First-principles data

compound	symmetry	method	remark	result
Ti2Ni3Ir3	Pmmm	r²SCAN	-	g(E_F) 0.53 per eV per atom
GaAlF4	C2/m, #12	r2SCAN+rVV10	-	⟨V_Bader⟩(Ga) 22.3 Å^3; ⟨V_Bader⟩(Al) 3.0 Å^3; ⟨V_Bader⟩(F) 13.2 Å^3
Pd2PtBi6	P-31m	r2SCAN+rVV10	-	mean net atomic charge of Pd from Bader analysis -0.56 e; mean net atomic charge of Pt from Bader analysis -0.83 e; mean net atomic charge of Bi from Bader analysis 0.33 e
Na3VP3O9N	P2_13, #198	HSE06	-	calculated direct gap E_g^dir 3.43 eV
SiP2O7	P21/c	r²SCAN	-	b-axis hole effective mass 1.3 m_e; hole effective mass along a direction 10° from [10−1] 3.1 m_e; hole effective mass along a direction 12° from [101] 9.5 m_e
BSeF	R3m, #160	r2SCAN+rVV10	-	K/μ 1.35; longitudinal speed of sound 4.35 km s⁻¹; S-wave velocity V_S 2.66 km s⁻¹; average speed of sound 2.93 km s⁻¹; Debye temperature (Θ_D) 348 K; glass limit of κ_lat 0.85 W/(m·K)
Mg5Pd4Ag	P4/mmm, #123	r²SCAN	metallic, and in good metals electrons carry most of the heat	K/μ 3.42; longitudinal speed of sound 4.40 km s⁻¹; S-wave velocity V_S 2.02 km s⁻¹; average speed of sound 2.28 km s⁻¹; Debye temperature (Θ_D) 268 K; glass limit of κ_lat 0.73 W/(m·K)
BaAlSi4O3N5	Cmc2_1, #36	r²SCAN	-	m_h* along c 3.4 m_e; m_h* along a 14 m_e
YPd4Sn	Pbam, #55	r²SCAN	-	ρλ along the worst axis 23.5 ×10⁻¹⁶ Ω m²
LaSbO3	R3m, #160	r²SCAN	-	energy spacing of the two uppermost valence bands 0.02 eV
CoPuO4	Cmmm	HSE06	-	largest magnitude of the magnetisation integrated over one Co-centred atomic sphere 3.01 μ_B; largest magnitude of the magnetisation integrated over one Pu-centred atomic sphere 2.46 μ_B; largest magnitude of the magnetisation integrated over one O-centred atomic sphere 0.26 μ_B
C7H13Cl2N3O2	P2_1, #4	r2SCAN+rVV10	-	electron effective mass m* 5.80 m_e
La4MgZn	P4/mmm, #123	r²SCAN	-	g(E_F) 0.66 per eV per atom
Tl2Ag2USe4	C2/m, #12	r2SCAN+rVV10	-	E_above_hull 0.0 meV per atom; cohesive energy E_c 3.87 eV/atom; density ρ 8.39 g cm⁻³; ΔE_f with SOC -0.738 eV/atom
Y2PdZn4Ga3	P-4m2, #115	r²SCAN	-	nearest-neighbour bond length d(Zn–Ga) 2.39 Å; nearest-neighbour bond length d(Pd–Zn) 2.52 Å; nearest-neighbour bond length d(Y–Ga) 3.14 Å
TlBaNbSe4	P21/m	r2SCAN+rVV10	-	⟨V_Bader⟩(Tl) 32.1 Å^3; ⟨V_Bader⟩(Ba) 27.9 Å^3; ⟨V_Bader⟩(Nb) 15.4 Å^3; ⟨V_Bader⟩(Se) 37.5 Å^3